{"compound": "PdNiCa3 (100) surface", "space_group": "P21/m", "system": "no spin", "method": "r2SCAN", "work function φ [eV]": 2.9}
{"compound": "TlGaTe2 (thallium gallium ditelluride)", "space_group": "I4/mcm", "method": "derived from HSE06, and from the study of doping limits (r²SCAN+rVV10, against HSE06's band edges)", "energy span from the hole-doping limit to the electron-doping limit [eV]": 1.55}
{"compound": "NbZrB2", "space_group": "Amm2", "method": "r2SCAN", "volume [A^3/atom]": 12}
{"compound": "In4Sn3O12", "space_group": "P-1", "method": "r²SCAN+rVV10", "ΔE_f [eV per atom]": -1.9}
{"compound": "antiperovskite TlCa3N", "method": "r2SCAN", "net magnetic moment μ [μB per atom]": 0.0}
{"compound": "SnAlAgS4", "space_group": "I-4", "method": "r2SCAN", "electronic part of the relative permittivity at the r²SCAN level": 5.62}
{"compound": "CoTiLiGe (100) surface", "space_group": "F-43m", "system": "no spin", "method": "r2SCAN", "remark": "may be polar", "E_surf [J/m^2]": 2.1}
{"compound": "Au2HgSiSe2S2", "space_group": "C2", "method": "r2SCAN", "ΔE_f [eV per atom]": -0.3}
{"compound": "Zn3Cu6Li (101) surface", "space_group": "P21/m", "method": "the study of adsorption in BEEF-vdW (on RPBE's structures)", "BEEF-vdW ensemble uncertainty in the S adsorption energy [eV]": 0.16}
{"compound": "SnCd2Gd", "space_group": "I4/mmm", "method": "r2SCAN", "volume [A^3/atom]": 25}
{"compound": "SrAg2Al5", "space_group": "Immm", "method": "r2SCAN", "volume [A^3/atom]": 20}
{"compound": "CoTbC2 (111) surface", "space_group": "Amm2", "system": "no spin", "method": "r2SCAN", "E_surf [J/m^2]": 1.7}